Computed values

Task: estimate the DFT (PBEsol) result for Cu2TaW [No. 6].
Answer: mass per unit volume 14.58 g cm⁻³, nearest-neighbor distance averaged over all atoms 2.518 Å, lattice parameter along the a axis 2.588 Å, b-axis length 4.203 Å, c 5.307 Å and angle between the a and c axes of the conventional cell 103.9 deg

Q: What does r2SCAN meta-GGA give for C3N3TaTi5 [No. 99]?
A: The mass per unit volume is 6.889 g cm⁻³, the nearest-neighbor distance averaged over all atoms is 2.126 Å, the lattice parameter along the a axis is 3.049 Å, the c is 12.92 Å and the ⟨d⟩ from the Ta site to its 6 NNs is 2.167 Å.